DFT results

Within r²SCAN+rVV10, a C atom (in C5H15N2Si; bonded to 3 H and Si) of the adsorbed product of the step O-H* + SiMe2(NMe2)2 → O-SiMe(NMe2)2* + CH4 on amorphous SiO2 with 4.1 OH groups/nm² (coverage = 0.69/nm2) (remark: one small patch, and a learned potential made the glass; the surface is metastable, as it has a lower form; the product may have lower forms) is found to have a C–H bond length of 1.09 angstrom, a C–Si bond length of 1.85 angstrom and a perpendicular height above the outermost heavy atom of the adsorbate-free substrate of 2.0 angstrom.

An O atom (bonded to 2 In and 1 Ga; 2.82 Å from the defect) at an O vacancy holding one H (charge +1; as H on metal; the missing O was bonded to 2 In and 1 Ga; nearest metals Ga at 1.9 Å, In at 2.0 Å, In at 2.1 Å, Ga at 3.4 Å and In at 3.6 Å) in amorphous In-Ga mixed oxide with a molar In-to-Ga ratio of 2:1 was studied in r2SCAN meta-GGA (remark: not checked against measurements; a learned potential made the glass; without the cell's charged background, about 0.2 eV higher per unit of positive charge; with the core hole its sign may differ), where its initial-state O 1s core-level binding energy shift relative to the O average in the defect-free film equals -0.59 eV and its initial-state O 1s core-level binding energy shift relative to the same atom in the defect-free structure equals 0.04 eV.

Within r²SCAN on HSE06 geometries, a defect pair of Al replacing Zn and a Zn monovacancy in wurtzite zinc(II) oxide (charge 0, spin 1/2, about C1 symmetry, nucleus: Zn with 4 O at 1.97 to 1.98 Å, 4.81 Å from the atom with the most spin) is found to have an eQV_zz/h (⁶⁷Zn) of 2.40 MHz and a Voronoi spin population of the atom of 0.003 electrons.

wurtzite GaN alloyed with Sc at 50% of the cation sites ((0001)-oriented film at -3% epitaxial strain, biaxial, one Ga24Sc24N48 special quasirandom structure, uniform switching through the hexagonal layered (h-BN-type) phase) was studied in HSE06 on r²SCAN+rVV10 geometries, where its computed band gap (at the transition state) equals 2.8 eV.

nitrogen-doped 4H-SiC (P6_3mc) containing 1.0×10²¹ cm⁻³ of substitutional N_C (2.08% of that sublattice) (ordered array of neutral impurities on quasi-cubic (k) sites, 4 nearest-neighbor Si, pure host's r2SCAN lattice, local symmetry 3m, spin-orbit coupling neglected) was studied in r2SCAN meta-GGA (remark: the same calculation in HSE06 missed its lab check; another form is close in energy, and other methods may prefer it), where its optical mass for the same number of electrons added to the frozen bands of the undoped host equals 0.430 m0 and its unscreened plasma energy of the undoped host in the rigid-band approximation at the same electron concentration equals 1.80 eV.

The etch step *Ga + *OH + HI(g) → *Ga-I + H2O(g) (HI turning OH into H2O) on GaAs(110), with one OH on each top Ga and one H on each top As (cell area 1.35 nm²) was studied in r²SCAN+rVV10 (remark: the saddle covers only a later part of the step; the surface is metastable, as it has a lower form), where its Bader atomic charge of the reacting gallium atom in the transition-state structure equals 1.07 e, its Bader atomic charge of the reacting oxygen atom in the transition-state structure equals -1.28 e, its Bader atomic charge of the reacting iodine atom in the transition-state structure equals -0.64 e and its Bader atomic charge of the reacting hydrogen atom in the transition-state structure equals 0.60 e.

Within PBEsol ΔSCF on r²SCAN+rVV10 geometries, a Ta atom (bonded to 5 N, and to O of the surface) of intact adsorbed Ta(NMe2)5 on hydroxylated monoclinic HfO2(-111), with 2.3 terminal OH and 2.3 bridging OH per nm² (coverage 0.76 per nm²) (remark: its lab check passed, but had no case like this; its calibration, in a metal, may not carry over; at best metastable, as a reacted form is lower; less sure for a transition metal in a compound) is found to have a Ta 4f7/2 BE (vs. E_vac of the adsorbate-free surface, one-point calibration to experiment) of 28.63 eV.

Within ωB97M-V//ωB97X-D3(BJ), gaseous IrMeF2 (name: difluoro(methyl)iridium) is found to have a contribution of iridium 5d atomic orbitals to the molecular orbital that loses an electron on vertical ionization of 70 %, a contribution of iridium 6s atomic orbitals to the molecular orbital that loses an electron on vertical ionization of 24 %, a contribution of carbon 2p atomic orbitals to the molecular orbital that loses an electron on vertical ionization of 4 % and an rms radius of the hole orbital for vertical ionization of 1.3 angstrom.

C replacing O in monoclinic gallia (on O bonded to 3 Ga at 1.87 Å on average, magnetization 1 μB per cell at charge +1 and 0 μB per cell at charge 0) was studied in DD-r²SCAN (remark: one charge is never the lowest (negative U); such values missed their lab check), where its relaxation energy in charge state +1, from the equilibrium geometry of charge state 0 equals 1.39 eV, its electron–phonon coupling strength (Huang–Rhys factor) in charge state +1, from the geometry of charge state 0 equals 32, its ħΩ (charge +1, +1/0 configuration coordinate) equals 38 meV, its relaxation energy in charge state 0, from the equilibrium geometry of charge state +1 equals 1.62 eV, its electron–phonon coupling strength (Huang–Rhys factor) in charge state 0, from the geometry of charge state +1 equals 33 and its ħΩ (charge 0, +1/0 configuration coordinate) equals 45 meV.

the decomposition of surface-bound BHBr to surface-bound BBr and hydrogen adatom on Mo(110) was studied in rev-vdW-DF2 (remark: this method missed its lab check), where its energy barrier for the surface reaction from the adsorbed initial state equals 0.33 eV.

An O atom (bonded to 2 In and 2 Zn; 2.97 Å from the defect) at interstitial H (charge +1; as a hydroxyl; nearest metals Zn at 2.5 Å, Zn at 2.5 Å, In at 2.7 Å, In at 2.9 Å and Zn at 3.1 Å) in amorphous In-Zn mixed oxide with a molar In-to-Zn ratio of 1:2 was studied in r2SCAN meta-GGA (remark: not checked against measurements; a learned potential made the glass; includes a lasting rearrangement of the glass; without the cell's charged background, about 0.2 eV higher per unit of positive charge; with the core hole its sign may differ), where its initial-state O 1s core-level binding energy shift relative to the O average in the defect-free film equals -0.07 eV and its initial-state O 1s core-level binding energy shift relative to the same atom in the defect-free structure equals 0.22 eV.

An H atom (neighbours Zn at 1.75 Å (which has 2 O), In at 1.78 Å (4 O); nearest O at 2.52 and 2.56 Å) at an O vacancy holding one H (charge -1; as H on metal; the missing O was bonded to 1 Ga and 2 Zn; nearest metals Zn at 1.3 Å, Zn at 1.6 Å, Ga at 1.7 Å, In at 3.1 Å and Zn at 3.5 Å) in a-InGaZnO4 (low density, 5.24 g/cc) was studied in LAK on r²SCAN geometries (remark: such values missed their lab check, which had only other elements; a learned potential made the glass; metals trap two of the electrons, and in HSE06 such forms are almost never as stable as charge +1), where its ²H quadrupole coupling constant C_Q equals 0.063 MHz and its EFG asymmetry parameter η equals 0.40.

gaseous Al(OMe) (name: methoxoaluminium) was studied in ωB97X-D3(BJ), where its d(Al–O) equals 1.676 angstrom.

BBB* dissociation to B2* + B* on the CoSi(100) surface exposing both Co and Si was studied in r²SCAN+rVV10//rev-vdW-DF2 (remark: the same calculation in rev-vdW-DF2 missed its lab check; the surface itself rearranges; an adsorbed atom has sunk below the surface; the saddle has no imaginary mode on a rigid slab; the slab's lower magnetic state isn't used), where its energy barrier for the surface reaction from the adsorbed initial state equals 1.05 eV.

W-site Sn in amorphous WN (site-averaged) was studied in PBEsol on r²SCAN geometries (remark: not checked against measurements; a learned potential made the glass; sites were chosen for an easy hop of the host's atom), where its barrier to jump into a neighbouring W vacancy equals 0.23 eV.

Within B2GP-PLYP-D3(BJ)//ωB97X-D3(BJ), the gas-phase dissociative electron attachment e⁻ + Zr(OMe)4(NH3) → Zr(OMe)3(NH3) + OCH3⁻ (remark: not checked against measurements) is found to have a thermochemical threshold at 0 K of 3.42 eV.

The etch step (*Si)3Si(CH3) + HF(g) → (*Si)2SiF(CH3) + *SiH (HF breaking the Si-Si back bond) on silicon (111) with a full monolayer of CH3, one on each top-layer atom (in-plane cell area of 1.15 nm²) was studied in HSE06-D3(BJ)//r²SCAN+rVV10 (remark: its k-points omit Γ, so the gap may be too wide), where its computed pre-reaction bandgap of the thin slab with surface states equals 1.81 eV, its energy of the highest occupied state of the initial slab, referenced to vacuum equals -4.37 eV, its LUMO level of the slab before the etch step (E_vac = 0) equals -2.56 eV, its computed Eg of the thin slab at the TS, surface states included equals 1.84 eV and its computed thin-slab energy gap with the products still on the surface, taking surface states into account equals 1.88 eV.

Within rev-vdW-DF2, Sn in place of one Pd atom 3.9 Å below the Pd(100) surface is found to have a Sn height above the topmost atoms of the clean surface of -3.83 angstrom, a Sn displacement from the ideal lattice site of 0.05 angstrom, a shortest Sn–Pd distance of 2.77 angstrom, a net charge on tin (Bader partitioning) of 0.92 e and a max. host atom displacement of 0.09 angstrom.

Within r²SCAN+rVV10, an isolated ZrO2(111) slab of 5 cation planes built from the cubic P-43m phase (pristine surface, fixed symmetry) (remark: not checked against measurements) is found to have a bulk energy of the parent phase with respect to monoclinic P21/c bulk of 88.4 meV per cation.

A surface Si atom (bonded to 4 Ni, and to O of the adsorbate; 0.2 Å above the adsorbate-free surface's top heavy atom) beside intact adsorbed Co(CO)3(NO) on bare (010) surface of NiSi (space group Pnma, b < a and b < c) (coverage = 0.89/nm2) was studied in RPBE ΔSCF on r²SCAN+rVV10 geometries (remark: its lab check passed, but had no case like this; the thin slab distorts; the surface is metastable, as it has a lower form; partly dissociated, with a bond stretched by over 18%; a bond of the surface opens), where its Si 2p3/2 binding energy (referenced to the Fermi level, calibrated to one measured line) equals 100.04 eV and its Si 2p3/2 BE shift from the substrate signal equals 0.36 eV.

a 3-atom Al cluster on monolayer WS2 (lowest flat-lying form) was studied in r²SCAN+rVV10, where its minimum Al-Al interatomic distance in the cluster equals 2.64 angstrom, its min. distance to a surface sulfur atom equals 2.46 angstrom, its sum of the Bader charges of the cluster atoms equals 1.08 e, its Hirshfeld-partitioned net spin moment on the supported cluster equals 0.7 μB and its energy to detach the cluster from the support with its shape held frozen (positive if bound) equals 1.25 eV.

Within r²SCAN-D4//ωB97X-D3(BJ), the gas-phase dissociative electron attachment e⁻ + GaMe2(NMe3) → GaMe2⁻ + NMe3 (remark: not checked against measurements) is found to have a thermochemical threshold at 0 K of -0.11 eV.

Within DD-PBE0, Cl_O in amorphous Ga-Zn oxide (Ga:Zn = 1:5) (n-type limit (EF at the CBM), chemical potentials set by ½Cl2 and ½O2, original first shell of the O site: Ga at 1.82 Å, Zn at 1.94, 2.07 and 2.11 Å) (remark: a learned potential made the glass; not checked against measurements; one site in one model; the ion has left its site, so it's more like an interstitial near a neutral vacancy) is found to have a defect formation energy E^f[X^q] for q = -1 of 1.86 eV.

Within DD-r²SCAN, a defect pair of Ge replacing Al and a N interstitial in wurtzite aluminum nitride (charge-state-specific ground-state geometry) (remark: not checked against measurements) is found to have a P_min (q = 0), lowest principal value of the elastic dipole tensor Pij (P > 0 for expansion) of 9.4 eV, a median of the three elastic dipole tensor eigenvalues for the defect with charge 0 (positive when the crystal tends to expand) of 10.3 eV and a highest principal component of the elastic dipole tensor, P_max (charge state 0, positive for expansion of the host) of 23.8 eV.